Simulation summary

PBE+D3(BJ) gives monoclinic intermetallic Mg₁₀TlGa (space group C2) a calculated Eg of 0.00 eV.